DFT results

When MgGeN2 (#166) is calculated with PBEsol, the m_e* is 0.40 m_0.